## decomposition of adsorbed SiI3OC(CH3)(CHC(CH3)(O)) to adsorbed acetylacetonate and adsorbed SiI3 on the silicon-terminated (011) surface of PtSi (indexed with b < a < c), acac: acetylacetonate
rev-vdW-DF2 results
remark: this method missed its lab check; only an estimate, as no saddle converged
energy of the transition state relative to the gas-phase reactant: -1.61 eV

## the reaction SiCl2* → SiCl* + Cl* on Rh(111) precovered with 7.9 CO per nm², 1.01 nm² cell
RPBE//rev-vdW-DF2 results
remark: any barrier to entering the layer is left out
energy of the transition state relative to the gas-phase reactant: -0.89 eV

## the reaction HCOOH* → HCOO* + H* on Ru(0001) precovered with 1.9 (EtCp) per nm², 1.59 nm² cell
r2SCAN+rVV10//rev-vdW-DF2 results
remark: the same calculation in rev-vdW-DF2 missed its lab check on clean surfaces' barriers; any barrier to entering the layer is left out
energy of the transition state relative to the gas-phase reactant: -0.77 eV

## the reaction MoF6* → MoF5* + F* on Mo(110) precovered with 5.3 H per nm², 1.12 nm² cell
RPBE//rev-vdW-DF2 results
remark: any barrier to entering the layer is left out; DFT didn't follow the whole path; the saddle is mainly another motion than the bond's breaking; further bonds break past the saddle
energy of the transition state relative to the gas-phase reactant: -0.79 eV

## reaction Ni(iPr-amd)2* → Ni(CH3CH(CH2)NC(CH3)NCH(CH3)CH3)(iPr-amd)* + H* on Al/Ni-terminated NiAl(110) precovered with 2.4 CH3 per nm², 1.64 nm² cell, iPr-amd: N,N'-diisopropylacetamidinate
optB88-vdW//rev-vdW-DF2 results
remark: the same calculation in rev-vdW-DF2 missed its lab check on clean surfaces' barriers; any barrier to entering the layer is left out
energy of the transition state relative to the gas-phase reactant: -0.59 eV

## splitting of chemisorbed SiI2 into adsorbed SiI and an iodine adatom on Si-terminated WSi2(112) with the tetragonal structure
rev-vdW-DF2 results
remark: this method missed its lab check; the saddle is mainly another motion than the bond's breaking
energy of the transition state relative to the gas-phase reactant: -2.42 eV

## SiI3N(C(CH3)(NCH(CH3)2))(CH(CH3)2)* → iPr-amd* + SiI3* on the Si-terminated NiSi2(111) surface, iPr-amd: N,N'-diisopropylacetamidinate
rev-vdW-DF2 results
remark: this method missed its lab check
energy of the transition state relative to the gas-phase reactant: 1.29 eV

## splitting of chemisorbed SiBr2I2 into adsorbed SiBrI2 and a bromine adatom on Si-terminated MoSi2(112) with the tetragonal structure
RPBE//rev-vdW-DF2 results
remark: the barrier may be far too high, as the path may not begin at the reactant's lowest pose; the saddle is mainly another motion than the bond's breaking
energy of the transition state relative to the gas-phase reactant: 0.52 eV

## surface reaction SiH2I2* → SiH2I* + I* on the Ni-terminated δ-Ni2Si(100) surface (axes b < a < c)
r2SCAN+rVV10//rev-vdW-DF2 results
remark: the same calculation in rev-vdW-DF2 missed its lab check; it probably has a faster way to split
energy of the transition state relative to the gas-phase reactant: -2.51 eV

## reaction Ru(tmm)(CO)3* → Ru(CH2C(CH)CH2)(CO)3* + H* on Al-terminated RuAl(100) precovered with 1.9 tmm per nm², 1.61 nm² cell, tmm: trimethylenemethane
rev-vdW-DF2 results
remark: this method missed its lab check on clean surfaces' barriers; any barrier to entering the layer is left out
energy of the transition state relative to the gas-phase reactant: -0.34 eV

## the reaction chd* → cyclo[CH2CHCHCHCHCH]* + H* on Ir(111) precovered with 11.6 F per nm², 1.03 nm² cell, chd: 1,3-cyclohexadiene
rev-vdW-DF2 results
remark: this method missed its lab check on clean surfaces' barriers; any barrier to entering the layer is left out
energy of the transition state relative to the gas-phase reactant: -2.71 eV

## the reaction AlHCl2* → AlHCl* + Cl* on Al/Ir-terminated IrAl(110)
optB88-vdW//rev-vdW-DF2 results
remark: the same calculation in rev-vdW-DF2 missed its lab check
energy of the transition state relative to the gas-phase reactant: -2.58 eV

## decomposition of adsorbed SiH3OC(CH3)(CHC(CH3)(O)) to adsorbed acetylacetonate and adsorbed SiH3 on the silicon-terminated (011) surface of IrSi (indexed with b < a < c), acac: acetylacetonate
r2SCAN+rVV10//rev-vdW-DF2 results
remark: the same calculation in rev-vdW-DF2 missed its lab check; the path may rise further; it probably has a faster way to split; only an estimate, as no saddle converged; further bonds break past the saddle
energy of the transition state relative to the gas-phase reactant: -1.20 eV

## reaction Co(acac)3* → Co(acac)2* + acac* on Al/Co-terminated CoAl(110), acac: acetylacetonate
RPBE//rev-vdW-DF2 results
remark: DFT didn't follow the whole path
energy of the transition state relative to the gas-phase reactant: 1.47 eV

## *SiBr3Cl → *SiBr2Cl + *Br on TaSi2(10-12) (Si-terminated)
RPBE//rev-vdW-DF2 results
energy of the transition state relative to the gas-phase reactant: 0.85 eV

## reaction Rh(acac)3* → Rh(acac)2* + acac* on Si-terminated MnP-type RhSi(011) (axes b < a < c), acac: acetylacetonate
RPBE//rev-vdW-DF2 results
remark: the path may rise further; only an estimate, as no saddle converged
energy of the transition state relative to the gas-phase reactant: 1.21 eV

## decomposition of adsorbed SiCl3OC(CH3)(CHC(CH3)(O)) to adsorbed acetylacetonate and adsorbed SiCl3 on the ruthenium/silicon-terminated (110) face of RuSi in the CsCl structure, acac: acetylacetonate
optB88-vdW//rev-vdW-DF2 results
remark: the same calculation in rev-vdW-DF2 missed its lab check; DFT didn't follow the whole path
energy of the transition state relative to the gas-phase reactant: -0.54 eV

## the reaction SiHCl3* → SiHCl2* + Cl* on W(110)
RPBE//rev-vdW-DF2 results
remark: it probably has a faster way to split; the saddle is mainly another motion than the bond's breaking
energy of the transition state relative to the gas-phase reactant: 0.73 eV

## HCN* → CH* + N* on the Si/Ti-terminated C54-TiSi2(131) surface (lattice parameters a < b < c)
rev-vdW-DF2 results
remark: this method missed its lab check
energy of the transition state relative to the gas-phase reactant: -1.44 eV

## loss of one Cl atom from adsorbed SiCl2F2 to the Ni/Si-terminated NiSi(111) surface, leaving SiClF2* and Cl*
RPBE//rev-vdW-DF2 results
energy of the transition state relative to the gas-phase reactant: 0.92 eV

## splitting of Al(CH3)2Cl* into Al(CH3)Cl* and CH3* on the aluminum-terminated (001) face of theta-CuAl2 already bearing 2.2 acetylacetonate groups per square nanometer, 1.83 nm² cell, acac: acetylacetonate
r2SCAN+rVV10//rev-vdW-DF2 results
remark: the same calculation in rev-vdW-DF2 missed its lab check on clean surfaces' barriers; the layer has a lower arrangement that the search missed; the surface itself rearranges; any barrier to entering the layer is left out
energy of the transition state relative to the gas-phase reactant: -0.80 eV

## *CH3NH2 → *CH2NH2 + *H on NbSi2(10-12) (Si-terminated)
RPBE//rev-vdW-DF2 results
energy of the transition state relative to the gas-phase reactant: 1.17 eV

## the reaction cyclo[CH2CH2CH2CH2CH2]* → cyclo[CH2CH2CH2CH2CH]* + H* on Ni(111)
RPBE//rev-vdW-DF2 results
energy of the transition state relative to the gas-phase reactant: 1.35 eV